DFT results

| crystal | symmetry | functional | hole Fröhlich polaron binding energy [meV] | electron Fröhlich polaron binding energy [meV] |
|---|---|---|---|---|
| BaCuScTe3 | Cmcm | r²SCAN | 17 | 22 |